First-principles data

CuAl4 [R-3m]
functional: PBEsol
V/N: 15.1 Å³ per atom

In2ZrF6 [P-3m1], -3.6% biaxial strain in the (0001) plane
functional: r²SCAN+rVV10
strain perpendicular to the (0001) plane: 3.696 %

trigonal Pt2ZnGa2 [P-3m1]
functional: HSE06
K_0: 149 GPa

rhombohedral InAlPSb [R3m], at the lattice parameters of GaAlPSb
functional: MN15-L
computed energy band gap: 0.00 eV